Computed values

Task: estimate the r2SCAN+rVV10 result for BaMg$_{4}$Ge$_{3}$ (No. 123).
Answer: elongation of the Wulff polyhedron 1, flatness of the equilibrium crystal shape 1.23, area fraction of the dominant facet family in the Wulff shape 53 %, Wulff-averaged surface energy 0.88 J/m^2, formation energy E$_{f}$ of 5 nm NPs -0.331 eV/atom and Wulff crystal sphericity 0.92

Task: estimate the DFT (r2SCAN) result for Ca3Fe3N5 (P-1).
Answer: elongation of the Wulff polyhedron 1.02, flatness of the equilibrium crystal shape 1.323, area fraction of the dominant facet family in the Wulff shape 18 %, Wulff-averaged surface energy 1.16 J/m^2 and formation energy E$_{f}$ of 5 nm NPs -0.602 eV/atom

Task: estimate the r2SCAN+rVV10 result for GaAs.
Answer: elongation of the Wulff polyhedron 1, flatness of the equilibrium crystal shape 1, area fraction of the dominant facet family in the Wulff shape 94 %, Wulff-averaged surface energy 0.871 J/m^2, formation energy E$_{f}$ of 5 nm NPs -0.281 eV/atom and Wulff crystal sphericity 0.92
In the lab, it shows a surface energy of 0.73 J/m² (single crystal, (110) face, indentation bend fracture).

Q: What does DFT (r2SCAN) give for TaW$_{7}$ (No. 123)?
A: The elongation of the Wulff polyhedron is 1.01, the flatness of the equilibrium crystal shape is 1, the area fraction of the dominant facet family in the Wulff shape is 34 %, the Wulff-averaged surface energy is 3.62 J/m^2, the formation energy E$_{f}$ of 5 nm NPs is 0.400 eV/atom and the Wulff crystal sphericity is 0.96.

Task: estimate the DFT (r2SCAN) result for ScHf$_{5}$N$_{3}$ (No. 12).
Answer: elongation of the Wulff polyhedron 1.02, flatness of the equilibrium crystal shape 1.03, Wulff-averaged surface energy 2.11 J/m^2, formation energy E$_{f}$ of 5 nm NPs -1.088 eV/atom and Wulff crystal sphericity 0.94

Q: What does DFT (r2SCAN) give for FeRh$_{3}$O$_{8}$ (No. 71)?
A: The elongation of the Wulff polyhedron is 1.14, the flatness of the equilibrium crystal shape is 1.12, the area fraction of the dominant facet family in the Wulff shape is 40 %, the Wulff-averaged surface energy is 1.37 J/m^2, the formation energy E$_{f}$ of 5 nm NPs is -0.934 eV/atom and the Wulff crystal sphericity is 0.90.

Q: What does r2SCAN+rVV10 give for Hg2CdTe2Se (Cmc21)?
A: The elongation of the Wulff polyhedron is 1.49, the flatness of the equilibrium crystal shape is 1.144, the area fraction of the dominant facet family in the Wulff shape is 40 %, the Wulff-averaged surface energy is 0.29 J/m^2, the formation energy E$_{f}$ of 5 nm NPs is -0.233 eV/atom and the Wulff crystal sphericity is 0.90.

Q: What does r2SCAN+rVV10 give for Hg4TeSeS2 (I-42m)?
A: The elongation of the Wulff polyhedron is 1, the flatness of the equilibrium crystal shape is 1.241, the area fraction of the dominant facet family in the Wulff shape is 41 %, the Wulff-averaged surface energy is 0.29 J/m^2, the formation energy E$_{f}$ of 5 nm NPs is -0.116 eV/atom and the Wulff crystal sphericity is 0.94.